Computed values

DFT-HSE06 run on (1 0 0) tetragonal ZrAu surface (space group P4/nmm), 12.3 Å thin film finished: calculated band-gap energy = 0.00 eV
DFT-HSE06 run on YAuBi2, thin (101)-oriented layer, approximately 8 Å in thickness, {112}-oriented with respect to the parent tetragonal axes finished: calculated band-gap energy = 0.00 eV